Task: estimate the r2SCAN-D4//ωB97X-D3(BJ) result for the gas-phase dissociative electron attachment e⁻ + AlH(OMe)2 → Al(OMe)2 + H⁻ (remark: not checked against measurements).
Answer: 0 K thermochemical threshold energy 2.80 eV

Task: estimate the ωB97M-V//ωB97X-D3(BJ) result for electron-impact cracking of NH2OH gas to NH2⁺ + OH + 2e⁻ (parent molecule: hydroxylamine).
Answer: 0 K thermochemical threshold energy 13.79 eV

Q: What does ωB97M-V//ωB97X-D3(BJ) give for the gas-phase EI fragmentation pathway CH2ClI + e⁻ → CH2Cl + I⁺ + 2e⁻?
A: The 0 K thermochemical threshold energy is 12.35 eV.

Task: estimate the B2GP-PLYP-D3(BJ)//ωB97X-D3(BJ) result for the gas-phase dissociative electron attachment e⁻ + SeOBr2 → SeBr2 + O⁻ (remark: not checked against measurements).
Answer: 0 K thermochemical threshold energy 2.16 eV